Calculated properties

crystal	functional	remark	result
Nb grown pseudomorphically on the clean TiN(100) surface	PBEsol	the same calculation in r2SCAN+rVV10 missed its lab check on wetting	energy per atom to add monolayer 1 from the unstrained bulk metal (negative if it wets) 0.73 eV; energy per atom to add monolayer 2 from the unstrained bulk metal 0.21 eV; energy per atom to add monolayer 3 from the unstrained bulk metal 0.21 eV; change in surface energy from the first monolayer, against the bulk metal 1.30 J/m²
pseudomorphic Fe on Rh(111)	RPBE	the same calculation in r2SCAN+rVV10 missed its lab check on wetting	energy per atom to add monolayer 1 from the unstrained bulk metal (negative if it wets) 0.14 eV; change in surface energy from the first monolayer, against the bulk metal 0.35 J/m²; binding energy per atom of the first monolayer against free atoms (positive if bound) 4.13 eV; energy per atom to bury the first monolayer under the substrate's top layer -0.40 eV
pseudomorphic Ir overlayer on Ti(0001)	PBEsol	the same calculation in r2SCAN+rVV10 missed its lab check on wetting; the slab's magnetism may be an artefact	energy per atom to add monolayer 1 from the unstrained bulk metal (negative if it wets) -0.83 eV; energy per atom to add monolayer 2 from the unstrained bulk metal 1.00 eV; energy per atom to add monolayer 3 from the unstrained bulk metal 0.29 eV; change in surface energy from the first monolayer, against the bulk metal -1.83 J/m²; binding energy per atom of the first monolayer against free atoms (positive if bound) 9.21 eV; energy per atom to bury the first monolayer under the substrate's top layer -0.01 eV
pseudomorphic Fe overlayer on Cu(111)	PBEsol	the same calculation in r2SCAN+rVV10 missed its lab check on wetting	energy per atom to add monolayer 1 from the unstrained bulk metal (negative if it wets) 0.62 eV; energy per atom to add monolayer 2 from the unstrained bulk metal 0.09 eV; energy per atom to add monolayer 3 from the unstrained bulk metal 0.14 eV; change in surface energy from the first monolayer, against the bulk metal 1.80 J/m²; binding energy per atom of the first monolayer against free atoms (positive if bound) 5.04 eV; energy per atom to bury the first monolayer under the substrate's top layer -0.25 eV